HSE06 on r2SCAN geometries run on amorphous InGaZnO4, O atom (bonded to 1 In and 2 Ga; to 1 In, 2 Ga and 1 Zn without the defect; 2.85 Å from the defect) at an O vacancy holding one H (charge -1; as H on metal; the missing O was bonded to 1 In, 1 Ga and 2 Zn; nearest metals Ga at 2.0 Å, In at 2.1 Å, Zn at 2.3 Å, Zn at 2.4 Å and In at 3.6 Å) (remark: such values missed their lab check; a learned potential made the glass; it may ionize in a larger cell; metals trap two of the electrons, and in HSE06 such forms are almost never as stable as charge +1) finished: quadrupole coupling C_Q of ¹⁷O = 5.39 MHz